First-principles data

formula  system  method  remark  core-level Al 2p3/2 binding-energy shift (relative to the substrate's own line) [eV]
a-Al2O3 (7.2 OH/nm²)  surface Al atom (bonded to 4 O, and to O of the adsorbate; 1.7 Å below the adsorbate-free surface's top heavy atom) beside intact adsorbed Hf(OtBu)4, 0.45 nm⁻² coverage  HSE06 ΔSCF on r²SCAN+rVV10 geometries  its lab check passed, but had no case like this; one small patch, and a learned potential made the glass; the surface is metastable, as it has a lower form; partly dissociated, with a bond stretched by over 18%; a bond of the surface opens  0.43